Computed values

rev-vdW-DF2 run on MoOCl4 adsorbed on Mo(110) precovered with 5.3 Cl per nm², 1.12 nm² cell (remark: the layer rearranges into a higher form than its reference, and a lower one may exist; it may split as it lands) finished: minimum Mo(ads)-Mo(surf) bond distance = 2.50 angstrom, shortest Cl-Mo distance (adsorbate Cl, surface Mo) = 2.44 angstrom, shortest O-Mo distance (adsorbate O, surface Mo) = 2.08 angstrom, longest intra-adsorbate Mo-Cl bond length = 2.56 angstrom, internal Mo-O bond length of the adsorbate = 2.13 angstrom
r2SCAN ΔSCF on r2SCAN+rVV10 geometries run on bare Rh(111), Si atom (in C2H6Si; bonded to 2 C, and to 3 Rh of the surface) of reacted SiMe3Cl (split into C2H6Si (on Rh), CH3 (on Rh) and Cl (on Rh)), coverage 1.01 per nm² (remark: not checked against measurements; other products may be lower) finished: vacuum-referenced Si 2p3/2 binding-energy shift (work function of the adsorbate-free surface added) vs. Si bonded to 3 C and Cl in gas-phase trimethylsilyl chloride = -2.55 eV, initial-state part of the Si 2p3/2 shift (relative to Si bonded to 3 C and Cl in gaseous SiMe3Cl, after adding the adsorbate-free surface's work function) = 0.57 eV, final-state (screening) part of the Si 2p3/2 shift (relative to Si bonded to 3 C and Cl in gaseous SiMe3Cl, after adding the adsorbate-free surface's work function) = -3.12 eV